{"formula": "GaIn₈Mg₆", "sg": "R-3, No. 148", "xc": "HSE12", "DOS within ~0.4 eV of E_F [states/eV per atom]": 0.340}
{"formula": "Rh₂V₃Ta₃", "sg": "R32, No. 155", "case": "neutral vacancy on the Ta sublattice, 32-atom supercell", "xc": "optB88-vdW", "DOS within ~0.4 eV of E_F [states/eV per atom]": 1.019}